First-principles data

Formula & Symmetry & Theory & Largest spin moment on one atom [μB] \\
\hline
tetragonal EuFe4Ga4Al4 intermetallic & I4/mmm & PBE+U & 6.700 \\